{"formula": "cubic Ni3ZnN", "sg": "Pm-3m, no. 221", "xc": "r2SCAN", "modulus of rigidity [GPa]": 76, "Young's modulus [GPa]": 204}
{"formula": "MnCu5", "sg": "C2/m", "xc": "r2SCAN", "modulus of rigidity [GPa]": 56, "Young's modulus [GPa]": 149}
{"formula": "orthorhombic Sc2GeTe4", "sg": "Imma, no. 74", "xc": "r2SCAN+rVV10", "modulus of rigidity [GPa]": 31, "Young's modulus [GPa]": 76}
{"formula": "triclinic Ga10Ge2O19", "sg": "P1, no. 1", "xc": "r2SCAN", "modulus of rigidity [GPa]": 49, "Young's modulus [GPa]": 127}
{"formula": "Fe8Co2Ge", "sg": "C2/m", "xc": "r2SCAN", "modulus of rigidity [GPa]": 76, "Young's modulus [GPa]": 198}
{"formula": "triclinic Bi8Zn16NbV7O48", "sg": "P1, no. 1", "xc": "r2SCAN", "modulus of rigidity [GPa]": 33, "Young's modulus [GPa]": 86}
{"formula": "monazite-type calcium selenate", "sg": "P21/c, no. 14", "xc": "r2SCAN", "modulus of rigidity [GPa]": 34, "Young's modulus [GPa]": 87}
{"formula": "CsSr2Nb3O10", "sg": "P4/mmm", "xc": "r2SCAN", "modulus of rigidity [GPa]": 54, "Young's modulus [GPa]": 137}